Simulation summary

Compound, Symmetry, Case, observed, Theory, Remark, Heat of formation [eV per atom]
trigonal Sn2GeAl5, P3m1, -, -, PET-MAD-S 1.6 (machine-learned potential), -, 0.21
HfZrO4, Cmmm, -, -, PBEsol, -, -3.56
triclinic V4HCl, P-1, -, -, PET-OMat-S (machine-learned potential), -, 0.03
Hf2TaCN2, Pm, -, -, PET-MAD-S 1.6 (machine-learned potential), -, -1.49
rhombohedral Zn3Mg4O7, R-3m, "R-3m ordered phase, 43% dissimilar pairs", -, PBEsol, -, -2.21
Sn4GeSi3, R3m, -, -, r2SCAN, doubtful: it includes the strain energy of another functional's geometry, 0.20
tetragonal NbSiO4, I4_1md, -, -, revTPSS, doubtful: it includes the strain energy of another functional's geometry, -2.48
monoclinic GeSi2N4, Cc, -, -, PBEsol, doubtful: it includes the strain energy of another functional's geometry, -0.83
orthorhombic Fe3C2, Pnma, -, -, MACE-MPA-0 (machine-learned potential), -, 0.15
orthorhombic Sn2CuAg, Pnnm, -, -, WC, -, 0.05
cubic NbO2, Fm-3m, -, NbO2 (I41/a): formation enthalpy = -795 kJ/mol (298 K), revTPSS, doubtful: it includes the strain energy of another functional's geometry, -2.32
orthorhombic Sr6CGeO2, Imm2, -, -, BLYP+D3(BJ), -, -1.51
monoclinic ordered CuInSe0.5S1.5, C2, -, -, PET-MAD-S 1.6 (machine-learned potential), -, -0.63
cubic Ru3O4, Fd-3m, -, -, PBEsol, doubtful: it includes the strain energy of another functional's geometry, -0.42
cubic ordered Mg0.25Zn0.75Se, Pm-3m, -, -, PBEsol, -, -0.61
hexagonal ordered Hf0.5Ti0.5N, P-6m2, -, -, PBEsol, -, -1.85
Sr4AgCuO8, C2/m, -, -, PBE, -, -1.70
monoclinic Al4YInN6, Cm, -, -, PBE, doubtful: it includes the strain energy of another functional's geometry, -1.08
trigonal ordered In0.25Ga0.75Sb, P3m1, -, -, PBEsol, -, -0.08
In3GaAs2Sb2, R3m, -, -, PET-OMAD-S (machine-learned potential), -, -0.13
tetragonal V2AsPO8, I-4, -, -, PBEsol, -, -1.80
orthorhombic Hf3Si3N8, Imm2, -, -, LDA, -, -1.44
rock-salt ZrC, Fm-3m, -, "formation enthalpy = -48.5 kcal/mol, or -1.05 eV/atom (298 K)", r2SCAN, -, -1.07
orthorhombic Ni5Pt4Fe3, Amm2, -, -, PET-OMat-S (machine-learned potential), -, -0.18